First-principles data

* thermal ALD of RhAl on Al/Rh-terminated RhAl(110) from RhCp(CO)2, then AlH(CH3)2, doses: 10 Pa for 2 s then 100 Pa for 10 s, with 5 s purges: a mean-field microkinetic model on r²SCAN+rVV10//rev-vdW-DF2 (worse than guessing on published processes) (remark: this model missed its lab check; the model has no sink for the precursor's carbon, so any that stays limits growth; the cycles deposit an excess of the co-reactant's metal, off the film's composition, with solid C favoured; the co-reactant alone keeps depositing its own metal) net Al growth per cycle (400 °C) 320 atoms/nm², net Rh growth per cycle (400 °C) 0.16 atoms/nm²
* thermal ALD of Al3Ti on Al-terminated Al3Ti(110) from Ti(N(CH3)2)2Cl2, then Al(C2H5)3, doses: 10 Pa for 2 s then 100 Pa for 10 s, with 5 s purges: a mean-field microkinetic model on rev-vdW-DF2 (worse than guessing on published processes) (remark: this model missed its lab check; growth from the precursor alone may be false; the model has no sink for the precursor's carbon, so any that stays limits growth; saturation is unsure, as dense layers rebuild the surface; the cycles deposit an excess of the co-reactant's metal, with solid C favoured; the co-reactant alone keeps depositing its own metal; the precursor alone deposits more if its residues can form a compound) net Al growth per cycle (400 °C) 4.8 atoms/nm², net Ti growth per cycle (400 °C) 0.00 atoms/nm²
* thermal ALD of NiAl on Al/Ni-terminated NiAl(110) from Ni(PF3)4, then Al(CH3)3, then H2, doses: 10 Pa for 2 s then 100 Pa for 10 s then 100 Pa for 10 s, with 5 s purges: a mean-field microkinetic model on optB88-vdW//rev-vdW-DF2 (worse than guessing on published processes) (remark: this model missed its lab check; no growth of NiAl, with solid C favoured; that may be false, as this functional puts deposition too far uphill) net Al growth per cycle (400 °C) 0.00 atoms/nm², net Ni growth per cycle (400 °C) 0.00 atoms/nm²
* CoAl thermal ALD on Al/Co-terminated CoAl(110) using sequential Co(CH₂CHCH₂)(CO)₃, Al(N(CH₃)₂)3 and H₂ pulses, doses: 10 Pa for 2 s then 100 Pa for 10 s then 100 Pa for 10 s, with 5 s purges: a mean-field microkinetic model on rev-vdW-DF2 (worse than guessing on published processes) (remark: this model missed its lab check; growth from the precursor alone may be false; the model has no sink for the precursor's carbon, so any that stays limits growth; unlimited, CVD-like growth from an endless supply of gas, off the film's composition, with solid C favoured; the amount may depend on the film's assumed reach; the co-reactant alone keeps depositing its own metal) net Al growth per cycle (400 °C) 21 atoms/nm², net Co growth per cycle (400 °C) 4.7 atoms/nm²
* thermal TiAl ALD with the precursor Ti(CH₃)Cl₃ followed by the co-reactant Al(C₂H₅)₃ on aluminum-terminated γ-phase TiAl(110), doses: 10 Pa for 2 s then 100 Pa for 10 s, with 5 s purges: a mean-field microkinetic model on optB88-vdW//rev-vdW-DF2 (worse than guessing on published processes) (remark: this model missed its lab check; growth from the precursor alone may be false; the model has no sink for the precursor's carbon, so any that stays limits growth; saturation is unsure, as dense layers rebuild the surface; self-limited growth, off the film's composition, with solid TiC favoured; the precursor alone deposits more if its residues can form a compound) net Al growth per cycle (200 °C) 0.57 atoms/nm², net Ti growth per cycle (200 °C) 1.1 atoms/nm²
* thermal atomic layer deposition of Al₃Ta from TaI₅ followed by Al(C₂H₅)₃ on the Al-terminated Al₃Ta(110) surface, doses: 10 Pa for 2 s then 100 Pa for 10 s, with 5 s purges: a mean-field microkinetic model on r²SCAN+rVV10//rev-vdW-DF2 (worse than guessing on published processes) (remark: this model missed its lab check; growth from the precursor alone may be false; no growth of Al3Ta, with solid TaC favoured; that may be false, as this functional puts deposition too far uphill) net Al growth per cycle (100 °C) 0.00 atoms/nm², net Ta growth per cycle (100 °C) 0.00 atoms/nm²
* thermal ALD cycle RuF₅ → purge → Al(CH₃)₂Cl → purge → H₂ → purge for RuAl on the Al-terminated (100) surface of RuAl, doses: 10 Pa for 2 s then 100 Pa for 10 s then 100 Pa for 10 s, with 5 s purges: a mean-field microkinetic model on rev-vdW-DF2 (worse than guessing on published processes) (remark: this model missed its lab check; saturation is unsure, as dense layers rebuild the surface; no growth of RuAl, with solid AlF3 favoured; that may be false, as this functional puts deposition too far uphill; not yet steady) net Al growth per cycle (300 °C) -0.043 atoms/nm², net Ru growth per cycle (300 °C) 0.00 atoms/nm²